Within r²SCAN, tetragonal LaFe2Ga2B (No. 123) is found to have an interband ε2 (0.5 eV) of 69, an interband ε2 (0.75 eV) of 44, an interband ε2 (1 eV) of 28, an interband ε2 (1.25 eV) of 19, an interband ε2 (1.5 eV) of 20 and an interband ε2 (2 eV) of 18.
rhombohedral RhCu (No. 166) was studied in r²SCAN, where its unscreened plasma energy of free electrons equals 7.11 eV, its least unscreened plasma energy over polarisations equals 5.87 eV, its lowest plasmon equals 10.38 eV, its plasmonic quality −ε1/ε2 at 633 nm equals 0.96, its sunlight absorbed by an opaque piece equals 25 % and its daylight through a 10 nm film equals 23 %.
hexagonal K3Se2S (No. 189) was studied in r2SCAN+rVV10, where its mean electron effective mass equals 0.37 m_e.
triclinic CsPb2MnCl8 (No. 2) was studied in r2SCAN+U+rVV10, where its volume equals 29 Å³/atom.